We ran AM05 on Au1 Nb1 [P4/mmm, #123] and found that its volume per atom is 16.8 Å3/atom.
We ran hybrid DFT (HSE06) on Ruddlesden-Popper Ba4Zr3S10 [I4/mmm, #139] (uniaxial strain ε = +3% along [110]) and found that its volume per atom is 26.6 Å3/atom.
When Pd6 Se1 [R-3m, #166] is calculated with DFT (PBEsol), the volume per atom is 14.9 Å3/atom.
We ran DFT (r2SCAN) on ordered In0.4Ga0.6P0.8Sb0.2 [Cm, #8] (uniaxial strain ε = -2.4% along [010]) and found that its volume per atom is 23.6 Å3/atom.
We ran DFT (r2SCAN) on Al1 Cu1 Pt1 [Imma, #74] and found that its volume per atom is 13.4 Å3/atom.
When Hf3Si [I-4] is calculated with DFT (PBEsol), the volume per atom is 19.3 Å3/atom.
When Ca1 Ni1 O3 [P63mc, #186] is calculated with hybrid DFT (HSE06), the volume per atom is 11.3 Å3/atom.
When TmAgSe2 [P-421m] is calculated with MACE-MPA-0 (machine-learned potential), the volume per atom is 24.1 Å3/atom.
When Ni2Se3 [R-3] is calculated with DFT (r2SCAN), the volume per atom is 17.3 Å3/atom.
We ran MACE-MPA-0 (machine-learned potential) on Fe1 Ru3 Si5 W1 [P4mm, #99] and found that its volume per atom is 12.5 Å3/atom.
When Hg4 La3 Pd4 [Immm, #71] is calculated with DFT (r2SCAN), the volume per atom is 23.3 Å3/atom.
We ran SevenNet-l3i5 (machine-learned potential) on La4 N2 O3 [C2/m, #12] (+2.4% (001) biaxial strain) and found that its volume per atom is 19.7 Å3/atom.